Simulation summary

4H-SiC (P6_3mc), C–C complex (C_i–C_Si), 4H polytype, charge -1, spin 1/2, on the quasi-cubic site of Si, about Cs symmetry, nucleus: C with 1 C at 1.51 Å and 3 Si at 1.83 to 1.94 Å, 1.51 Å from the atom with the most spin; r²SCAN on HSE06 geometries (remark: in a test radical the isotropic part was over 25% off the all-electron value); isotropic ¹³C hyperfine coupling a: -21.3 MHz; axial ¹³C hyperfine coupling b (A∥ = a + 2b): 2.50 MHz
diamond (C), S–Mg complex (S_C–Mg_C), charge +1, spin 1/2, about C3v symmetry, nucleus: C with 4 C at 1.47 to 1.57 Å, 1.47 Å from the atom with the most spin, mean of 6 alike; DD-PBE0 on HSE06 geometries; isotropic ¹³C hyperfine coupling a: -7.57 MHz; axial ¹³C hyperfine coupling b (A∥ = a + 2b): 0.57 MHz; net spin on the atom (in its Voronoi cell): -0.001 electrons